Computed values

| formula | symmetry | system | method | remark | result |
|---|---|---|---|---|---|
| orthorhombic intermetallic VMo$_{11}$ (001) surface | Immm | thickness t = 19.8 Å | DFT-HSE06 | - | workfunction 4.6 eV |
| M-type gadolinium tantalate | C2/c | nitrogen substituting for oxygen (3-fold site), 1 in every 16 substituted | DFT-r2SCAN | doubtful: it includes the strain energy of another functional's geometry | substitution energy 5.4 eV |
| Cs2Fe4SbP3 | Amm2 | - | TM | doubtful: it includes the strain energy of another functional's geometry | formation enthalpy -0.3 eV/atom |
| Rb2PdH4 | I4/mmm | (100) surface, 6.0 Å film | DFT-HSE06 | - | VBM depth below vacuum 5.3 eV |
| hexagonal intermetallic Co$_{7}$Cu$_{3}$ | P$\bar{6}$m2 | - | MACE-MPA-0 (machine-learned potential) | - | formation enthalpy 0.1 eV/atom |
| Ge6S3SeTe2 | Pm | neutral Te vacancy (site 2 of 2), 24-atom cell, from the pure elements | SevenNet-l3i5 (machine-learned potential) | doubtful: it relaxed to a cell whose proportions differ from the given one's by over 8% | formation energy 1.4 eV |
| tetragonal intermetallic La$_{2}$Cu$_{2}$Ga (101) surface | P4/mbm | thickness t = 5.2 Å | SevenNet-l3i5 (machine-learned potential) | - | surface formation energy 0.6 J/m^2 |
| orthorhombic SrPb$_{3}$Te$_{4}$ (strontium lead telluride) | Cmmm | - | DFT-r2SCAN | - | theoretical largest E$_{g}$ near the Fermi energy 1.318 eV; theoretical electronic gap between occupied and empty levels 1.318 eV |
| tetragonal Hf$_{3}$P (hafnium phosphide) | I$\bar{4}$ | - | DFT-PBEsol | - | elastic constant C$_{33}$ 272.1 GPa; elastic constant C$_{44}$ 75.89 GPa; VRH Poisson's ratio 0.267 |
| Y3Zn2Si4 | C2/m | (010) surface, 8.1 Å film | DFT-r2SCAN | - | workfunction 4.1 eV |
| tetragonal YSc$_{6}$Se$_{8}$ (yttrium scandium selenide) | I4/mmm | sulfur substituting for selenium (6-fold site), 1 in every 16 substituted | DFT-r2SCAN | - | density of states within about 0.4 eV of the Fermi energy 0.434 states/eV per atom |
| rhombohedral NaCrSe$_{2}$ (sodium chromium selenide) | R3m | (11$\bar{2}$0) slab, thickness t = 7.4 Å | DFT-r2SCAN | - | VBM depth below vacuum 4.6 eV |